Within r2SCAN+rVV10, USb2O6 (space group No. 12) is found to have a root-mean-square displacement of U along one axis at 0 K of 0.029 Å, a root-mean-square displacement of Sb along one axis at 0 K of 0.034 Å and a root-mean-square displacement of O along one axis at 0 K of 0.062 Å.
Within DFT (r2SCAN), ZnRhF6 (space group No. 148) is found to have a root-mean-square displacement of Zn along one axis at 0 K of 0.045 Å, a root-mean-square displacement of Rh along one axis at 0 K of 0.034 Å and a root-mean-square displacement of F along one axis at 0 K of 0.064 Å.
Y2ZnMnO6 (space group No. 14) was studied in r2SCAN+U, where its root-mean-square displacement of Y along one axis at 0 K equals 0.036 Å, its root-mean-square displacement of Zn along one axis at 0 K equals 0.040 Å, its root-mean-square displacement of Mn along one axis at 0 K equals 0.034 Å and its root-mean-square displacement of O along one axis at 0 K equals 0.054 Å.
delta′-dititanium nitride was studied in DFT (r2SCAN), where its root-mean-square displacement of Ti along one axis at 0 K equals 0.040 Å and its root-mean-square displacement of N along one axis at 0 K equals 0.049 Å.
olivine-type magnesium thioaluminate was studied in DFT (r2SCAN), where its root-mean-square displacement of Mg along one axis at 0 K equals 0.060 Å, its root-mean-square displacement of Al along one axis at 0 K equals 0.052 Å and its root-mean-square displacement of S along one axis at 0 K equals 0.050 Å.
Within DFT (r2SCAN), rock salt niobium monocarbide is found to have a root-mean-square displacement of Nb along one axis at 0 K of 0.033 Å and a root-mean-square displacement of C along one axis at 0 K of 0.051 Å.
Ba3NiO4 (space group No. 148) was studied in r2SCAN+U, where its root-mean-square displacement of Ba along one axis at 0 K equals 0.038 Å, its root-mean-square displacement of Ni along one axis at 0 K equals 0.045 Å and its root-mean-square displacement of O along one axis at 0 K equals 0.068 Å.
Within DFT (r2SCAN), rhombohedral dichromium triselenide (space group No. 148) is found to have a root-mean-square displacement of Cr along one axis at 0 K of 0.042 Å and a root-mean-square displacement of Se along one axis at 0 K of 0.040 Å.
Within r2SCAN+U, NiMn2Ti3(PO4)6 (space group No. 146) is found to have a root-mean-square displacement of Ni along one axis at 0 K of 0.040 Å, a root-mean-square displacement of Mn along one axis at 0 K of 0.049 Å, a root-mean-square displacement of Ti along one axis at 0 K of 0.038 Å, a root-mean-square displacement of P along one axis at 0 K of 0.039 Å and a root-mean-square displacement of O along one axis at 0 K of 0.060 Å.
CuAl3P2Se2 (space group P-4m2) was studied in DFT (r2SCAN), where its root-mean-square displacement of Cu along one axis at 0 K equals 0.053 Å, its root-mean-square displacement of Al along one axis at 0 K equals 0.052 Å, its root-mean-square displacement of P along one axis at 0 K equals 0.048 Å and its root-mean-square displacement of Se along one axis at 0 K equals 0.042 Å.
Within DFT (r2SCAN), SrAlGeH (space group No. 156) is found to have a root-mean-square displacement of Sr along one axis at 0 K of 0.044 Å, a root-mean-square displacement of Al along one axis at 0 K of 0.052 Å, a root-mean-square displacement of Ge along one axis at 0 K of 0.044 Å and a root-mean-square displacement of H along one axis at 0 K of 0.135 Å.
Zr3TaC4 (space group Cmmm) was studied in DFT (r2SCAN), where its root-mean-square displacement of Zr along one axis at 0 K equals 0.030 Å, its root-mean-square displacement of Ta along one axis at 0 K equals 0.027 Å and its root-mean-square displacement of C along one axis at 0 K equals 0.051 Å.
TiAsTe (space group No. 71) was studied in DFT (r2SCAN), where its root-mean-square displacement of Ti along one axis at 0 K equals 0.041 Å, its root-mean-square displacement of As along one axis at 0 K equals 0.039 Å and its root-mean-square displacement of Te along one axis at 0 K equals 0.034 Å.
Within DFT (r2SCAN), ScGa(BO3)2 (space group R-3) is found to have a root-mean-square displacement of Sc along one axis at 0 K of 0.041 Å, a root-mean-square displacement of Ga along one axis at 0 K of 0.036 Å, a root-mean-square displacement of B along one axis at 0 K of 0.050 Å and a root-mean-square displacement of O along one axis at 0 K of 0.052 Å.
La6TaO12 (space group No. 148) was studied in DFT (r2SCAN), where its root-mean-square displacement of La along one axis at 0 K equals 0.034 Å, its root-mean-square displacement of Ta along one axis at 0 K equals 0.029 Å and its root-mean-square displacement of O along one axis at 0 K equals 0.061 Å.
CuAlHfS4 (space group No. 74) was studied in DFT (r2SCAN), where its root-mean-square displacement of Cu along one axis at 0 K equals 0.050 Å, its root-mean-square displacement of Al along one axis at 0 K equals 0.055 Å, its root-mean-square displacement of Hf along one axis at 0 K equals 0.035 Å and its root-mean-square displacement of S along one axis at 0 K equals 0.048 Å.